## amorphous SiO₂ with 4.1 OH per 100 Å² of surface, reaction O-H* + Ru(EtCp)(NC4H4) → O-Ru(NC4H4)* + EtCpH (Ru(EtCp)(NC4H4) = (ethylcyclopentadienyl)(pyrrolyl)ruthenium), 1.45 nm² surface unit cell, gas-phase pressure of 10 Pa
transition-state theory on optB88-vdW//r²SCAN+rVV10 results
remark: r2SCAN+rVV10 missed its lab check on sticking probabilities; a lower path may exist; an upper limit; one patch of a glass that a learned potential made; the adsorbed and transition states count from slightly different forms of the surface; the product can fall back, so it assumes a further step that takes 1 s; the reference surface relaxed to a lower form; the slab has a lower form; with estimated vibrations
log10 of the net rate per site in s⁻¹, ignoring competing reactions (150 °C): -17.0
log10 of the net rate per site in s⁻¹, ignoring competing reactions (250 °C): -12.9
log10 of the net rate per site in s⁻¹, ignoring competing reactions (350 °C): -9.3
log10 of the net rate per site in s⁻¹, ignoring competing reactions (450 °C): -7.7

## bare Ru(0001), reaction HfCp(NMe2)3 → C11H22HfN3* + H* (by C-H scission; HfCp(NMe2)3 = (cyclopentadienyl)tris(dimethylamido)hafnium) at a full inhibitor layer of (dimethylamino)trimethylsilane (bound by SiMe3(NMe2) → SiC5H14N* + ½ H2; 1.9 per nm²), less one molecule per cell,, 1.57 nm² cell, gas at 10 Pa
transition-state theory on rev-vdW-DF2//r²SCAN+rVV10 results
remark: not checked against measurements; assumes that the H is carried off; with estimated vibrations
log10 of the net rate per site in s⁻¹, ignoring competing reactions (150 °C): 4.1
log10 of the net rate per site in s⁻¹, ignoring competing reactions (250 °C): 4.1
log10 of the net rate per site in s⁻¹, ignoring competing reactions (350 °C): 3.9

## bare Mo(110), reaction Mo(NtBu)2(NMe2)2 → Mo(NtBu)(NMe2)2* + NtBu* (Mo(NtBu)2(NMe2)2 = bis(tert-butylimido)bis(dimethylamido)molybdenum) at a full inhibitor layer of butanethiol (bound by BuSH → C4H9S* + ½ H2; 5.9 per nm²), 1.54 nm² cell, gas at 10 Pa
transition-state theory on optB88-vdW//r²SCAN+rVV10 results
remark: not checked against measurements; a surface atom is drawn up, over an unknown barrier; from a constrained structure, not a true saddle; the final products' energy is unknown; the top may be a constrained point on the way into the layer; with estimated vibrations
log10 of the net rate per site in s⁻¹, ignoring competing reactions (150 °C): -98.6
log10 of the net rate per site in s⁻¹, ignoring competing reactions (250 °C): -81.0
log10 of the net rate per site in s⁻¹, ignoring competing reactions (350 °C): -69.0

## hydroxylated m-ZrO₂(1̄11) with 4.5 bridging OH/nm², reaction O-H* + Hf(MeCp)2Me2 → O-Hf(MeCp)Me2* + MeCpH (Hf(MeCp)2Me2 = dimethylbis(methylcyclopentadienyl)hafnium), 1.33 nm² surface unit cell, gas-phase pressure of 10 Pa
transition-state theory on rev-vdW-DF2//r²SCAN+rVV10 results
remark: this method missed its lab check on sticking probabilities; a lower path may exist; with estimated vibrations
log10 of the net rate per site in s⁻¹, ignoring competing reactions (150 °C): -5.8
log10 of the net rate per site in s⁻¹, ignoring competing reactions (250 °C): -5.1
log10 of the net rate per site in s⁻¹, ignoring competing reactions (350 °C): -4.7
log10 of the net rate per site in s⁻¹, ignoring competing reactions (450 °C): -4.3

## clean TiN(100), reaction Hf(NMe2)4 → C8H23HfN4* + H* (by C-H scission, on the surface's metal atoms; Hf(NMe2)4 = tetrakis(dimethylamido)hafnium), 1.16 nm² surface unit cell, gas-phase pressure of 10 Pa
transition-state theory on rev-vdW-DF2//r²SCAN+rVV10 results
remark: this method missed its lab check on sticking probabilities; assumes that the H is carried off; crowded by its periodic images
log10 of the net rate per site in s⁻¹, ignoring competing reactions (150 °C): 2.0
log10 of the net rate per site in s⁻¹, ignoring competing reactions (250 °C): 3.7
log10 of the net rate per site in s⁻¹, ignoring competing reactions (350 °C): 4.0
log10 of the net rate per site in s⁻¹, ignoring competing reactions (450 °C): 3.4

## non-crystalline Si₃N₄ with 4.3 surface NH₂ and 4.3 surface NH per square nanometer, reaction [C5H7O2]* + MoO2Cl2 → Cl* + [C5H7O2]MoO2Cl at a full inhibitor layer of acetylacetone (enol) (bound by Hacac + NH2* → C5H7O2* + NH3; 3.4 per nm²), 1.16 nm² surface unit cell, gas-phase pressure of 10 Pa
transition-state theory on optB88-vdW//r²SCAN+rVV10 results
remark: not checked against measurements; a higher saddle may lie on the way; its edge-sharing tetrahedra may be unusually reactive; one patch of a glass that a learned potential made; the slab has a lower form; with estimated vibrations
log10 of the net rate per site in s⁻¹, ignoring competing reactions (250 °C): -24.3
log10 of the net rate per site in s⁻¹, ignoring competing reactions (400 °C): -18.9
log10 of the net rate per site in s⁻¹, ignoring competing reactions (550 °C): -15.5

## bare tungsten(110), reaction [C7H5O]* + HfCp(NMe2)3 → NMe2* + [C7H5O]Hf(C5H5)(NMe2)2* (HfCp(NMe2)3 = (cyclopentadienyl)tris(dimethylamido)hafnium) at a full inhibitor layer of benzaldehyde (bound by benzaldehyde → C7H5O* + ½ H2; 2.0 per nm²), 1.48 nm² surface unit cell, gas-phase pressure of 10 Pa
transition-state theory on optB88-vdW//r²SCAN+rVV10 results
remark: not checked against measurements; with estimated vibrations
log10 of the net rate per site in s⁻¹, ignoring competing reactions (150 °C): -15.5
log10 of the net rate per site in s⁻¹, ignoring competing reactions (250 °C): -13.9
log10 of the net rate per site in s⁻¹, ignoring competing reactions (350 °C): -12.8

## amorphous HfO₂ with 6.7 OH per 100 Å² of surface, reaction O-H* + HfCp2Me2 → O-Hf(C5H5)2Me* + CH4 (HfCp2Me2 = bis(cyclopentadienyl)dimethylhafnium) at a full inhibitor layer of butanethiol (bound by BuSH + OH* → C4H9S* + H2O; 3.3 per nm²), 1.19 nm² surface unit cell, gas-phase pressure of 10 Pa
transition-state theory on ωB97M-V//r²SCAN+rVV10 results
remark: not checked against measurements; a spectator ligand has slipped on or left its metal; a surface atom is drawn up, over an unknown barrier; an unconfirmed saddle; one patch of a glass that a learned potential made; the separated products may be too high; with estimated vibrations
log10 of the net rate per site in s⁻¹, ignoring competing reactions (150 °C): -24.9
log10 of the net rate per site in s⁻¹, ignoring competing reactions (250 °C): -20.7
log10 of the net rate per site in s⁻¹, ignoring competing reactions (350 °C): -17.8

## amorphous Al₂O₃ with 7.2 OH per 100 Å² of surface, reaction O-[C4H12NSi]* + AlMe3 → O-AlMe2* + [C4H12NSi]Me (AlMe3 = trimethylaluminium) at a full inhibitor layer of bis(dimethylamino)dimethylsilane (bound by SiMe2(NMe2)2 + H* → SiC4H12N* + C2H7N; 1.8 per nm²), 1.11 nm² surface unit cell, gas-phase pressure of 10 Pa
transition-state theory on r²SCAN+rVV10 results
remark: not checked against measurements; from a constrained structure, not a true saddle; one patch of a glass that a learned potential made; the slab has a lower form; with estimated vibrations
log10 of the net rate per site in s⁻¹, ignoring competing reactions (150 °C): -9.8
log10 of the net rate per site in s⁻¹, ignoring competing reactions (250 °C): -5.5
log10 of the net rate per site in s⁻¹, ignoring competing reactions (350 °C): -4.4

## bare Cu(111), reaction [C4H9S]* + HfCp2Cl2 → Cl* + [C4H9S]Hf(C5H5)2Cl (HfCp2Cl2 = dichlorobis(cyclopentadienyl)hafnium) at a full inhibitor layer of butanethiol (bound by BuSH → C4H9S* + ½ H2; 6.1 per nm²), 1.48 nm² cell, gas at 10 Pa
transition-state theory on rev-vdW-DF2//r²SCAN+rVV10 results
remark: not checked against measurements; a structure isn't fully relaxed; an inhibitor lifts off the surface, over an unknown barrier; from a constrained structure, not a true saddle; its electronic state is in doubt; the final products' energy is unknown; with estimated vibrations
log10 of the net rate per site in s⁻¹, ignoring competing reactions (150 °C): -31.0
log10 of the net rate per site in s⁻¹, ignoring competing reactions (250 °C): -25.3
log10 of the net rate per site in s⁻¹, ignoring competing reactions (350 °C): -21.4

## amorphous Ta₂O₅ with 4.7 OH per 100 Å² of surface, reaction O-H* + MoO2Cl2 → O-MoO2Cl* + HCl at a full inhibitor layer of acetic acid (bound by AcOH + OH* → C2H3O2* + H2O; 3.9 per nm²), less one molecule per cell,, 1.27 nm² surface unit cell, gas-phase pressure of 10 Pa
transition-state theory on HSE06-D3(BJ)//r²SCAN+rVV10 results
remark: not checked against measurements; from a constrained structure, not a true saddle; one patch of a glass that a learned potential made; other bonds change too; the slab has a lower form; with estimated vibrations
log10 of the net rate per site in s⁻¹, ignoring competing reactions (250 °C): -0.8
log10 of the net rate per site in s⁻¹, ignoring competing reactions (400 °C): 1.7
log10 of the net rate per site in s⁻¹, ignoring competing reactions (550 °C): 1.2

## model native oxide of Cu: Cu₂O(100), bridging OH coverage 5.6 per nm², reaction C6H6N* + H* → aniline at a full inhibitor layer of aniline (bound by aniline + OH* → C6H6N* + H2O; 4.2 per nm²), 1.43 nm² periodic slab model
transition-state theory on r²SCAN+rVV10 results
remark: this method missed its lab check on layers' densities and losses; a higher saddle may lie on the way; the loss may only thin the layer
log10 of the net rate per site in s⁻¹, ignoring competing reactions (150 °C): -18.6
log10 of the net rate per site in s⁻¹, ignoring competing reactions (250 °C): -11.4
log10 of the net rate per site in s⁻¹, ignoring competing reactions (350 °C): -6.6
log10 of the net rate per site in s⁻¹, ignoring competing reactions (450 °C): -3.2

## Si(100)-(2×1), with one H on each dimer atom, reaction Mo(MeCp)(CO)2(NO) → Mo(MeCp)(CO)(NO)* + CO (Mo(MeCp)(CO)2(NO) = dicarbonyl(methylcyclopentadienyl)(nitrosyl)molybdenum), 1.18 nm² cell, gas at 10 Pa
transition-state theory on r²SCAN+rVV10 results
remark: this method missed its lab check on sticking probabilities
log10 of the net rate per site in s⁻¹, ignoring competing reactions (150 °C): -12.7
log10 of the net rate per site in s⁻¹, ignoring competing reactions (250 °C): -10.5
log10 of the net rate per site in s⁻¹, ignoring competing reactions (350 °C): -9.0
log10 of the net rate per site in s⁻¹, ignoring competing reactions (450 °C): -7.9

## amorphous Si₂N₂O slab bearing NH₂ (1.7 nm⁻²), OH (3.4 nm⁻²) and NH (3.4 nm⁻²), reaction N-H* + GeH4 → N-GeH3* + H2, 1.18 nm² surface unit cell, gas-phase pressure of 10 Pa
transition-state theory on r²SCAN+rVV10 results
remark: this method missed its lab check on sticking probabilities; its edge-sharing tetrahedra may be unusually reactive; one patch of a glass that a learned potential made; the slab has a lower form; with estimated vibrations
log10 of the net rate per site in s⁻¹, ignoring competing reactions (150 °C): -18.0
log10 of the net rate per site in s⁻¹, ignoring competing reactions (250 °C): -14.4
log10 of the net rate per site in s⁻¹, ignoring competing reactions (350 °C): -12.0
log10 of the net rate per site in s⁻¹, ignoring competing reactions (450 °C): -10.2

## a-MoO₃ with 4.1 OH/nm² (Mo native oxide model), reaction O-H* + Hf(OiPr)4 → O-Hf(OiPr)3* + iPrOH (Hf(OiPr)4 = tetraisopropoxohafnium), 1.46 nm² surface unit cell, gas-phase pressure of 10 Pa
transition-state theory on r²SCAN+rVV10 results
remark: this method missed its lab check on sticking probabilities; an upper limit; includes a rearrangement of the surface; no saddle was found; one patch of a glass that a learned potential made; with estimated vibrations
log10 of the net rate per site in s⁻¹, ignoring competing reactions (150 °C): 4.1
log10 of the net rate per site in s⁻¹, ignoring competing reactions (250 °C): 4.1
log10 of the net rate per site in s⁻¹, ignoring competing reactions (350 °C): 4.0
log10 of the net rate per site in s⁻¹, ignoring competing reactions (450 °C): 3.9

## amorphous TiO₂ with 4.1 OH per 100 Å² of surface, reaction MoCl5 → MoCl4* + Cl* at a full inhibitor layer of ethanol (bound by EtOH + OH* → C2H5O* + H2O; 4.1 per nm²), less one molecule per cell,, 1.46 nm² surface unit cell, gas-phase pressure of 10 Pa
transition-state theory on rev-vdW-DF2//r²SCAN+rVV10 results
remark: not checked against measurements; from a constrained structure, not a true saddle; one patch of a glass that a learned potential made; the constraint may raise the top; the product can fall back, so it assumes a further step that takes 1 s; with estimated vibrations
log10 of the net rate per site in s⁻¹, ignoring competing reactions (250 °C): 2.3
log10 of the net rate per site in s⁻¹, ignoring competing reactions (400 °C): -1.3
log10 of the net rate per site in s⁻¹, ignoring competing reactions (550 °C): -3.6